First-principles data

HSE run on BeMg3S3Te [R3m, no. 160] finished: calculated band gap = 2.76 eV
vdW-DF-cx run on Tl2Se [P-3m1], on the lattice of In2Se finished: lowest optical phonon at the zone centre (negative if imaginary) = 72.66 cm⁻¹